Crystal, Symmetry, Theory, Result, measured
BaY2ZnO5, Pnma, DFT-r2SCAN, D_calc 6.14 g/cm^3; energy above the convex hull of competing phases 1 meV atom⁻¹; cohesion energy 6.05 eV atom⁻¹, -
CuFe3Ti4, Im-3m, DFT-r2SCAN, D_calc 6.40 g/cm^3; cohesion energy 4.74 eV atom⁻¹; density of states at the Fermi level 0.782 per eV per atom, -
Co2La2I, P63/mmc, DFT-PBE, D_calc 6.77 g/cm^3; energy above the convex hull of competing phases -92 meV atom⁻¹; cohesion energy 4.57 eV atom⁻¹; density of states at the Fermi level 0.93 per eV per atom, -
Ni2Hf3Si3, Cmcm, DFT-PBE, D_calc 9.97 g/cm^3; cohesion energy 6.18 eV atom⁻¹; density of states at the Fermi level 0.43 per eV per atom, "density = 9.97 g/cm³ (orthorhombic, X-ray density, X-ray diffraction)"
FeNiN, P4/mmm, DFT-r2SCAN, D_calc 7.31 g/cm^3; energy above the convex hull of competing phases 92 meV atom⁻¹; cohesion energy 4.73 eV atom⁻¹; density of states at the Fermi level 0.58 per eV per atom, -
C17F4, P3m1, r²SCAN+rVV10, D_calc 2.03 g/cm^3; cohesion energy 6.88 eV atom⁻¹; density of states at the Fermi level 0.004 per eV per atom, -
Cs3NiO6, P-1, r²SCAN+U, D_calc 4.05 g/cm^3; energy above the convex hull of competing phases 11 meV atom⁻¹, -
magnesium titanate, R32, r²SCAN+U, D_calc 3.91 g/cm^3, MgTiO3 (R-3): density = 3.89 g/cm³
Ni3MnCa2, R-3m, DFT-r2SCAN, D_calc 5.29 g/cm^3; energy above the convex hull of competing phases 75 meV atom⁻¹; cohesion energy 3.66 eV atom⁻¹; density of states at the Fermi level 0.45 per eV per atom, -
ZnCa2H6, Fm-3m, DFT-r2SCAN, D_calc 2.80 g/cm^3; energy above the convex hull of competing phases 92 meV atom⁻¹; cohesion energy 2.56 eV atom⁻¹, -
Y4CaSi3O13, P63, DFT-r2SCAN, D_calc 4.45 g/cm^3; energy above the convex hull of competing phases -15 meV atom⁻¹; cohesion energy 6.89 eV atom⁻¹, -
Ca2AuZnGe2, Pmc21, DFT-PBE, D_calc 5.99 g/cm^3; energy above the convex hull of competing phases 39 meV atom⁻¹; cohesion energy 3.17 eV atom⁻¹; density of states at the Fermi level 0.42 per eV per atom, -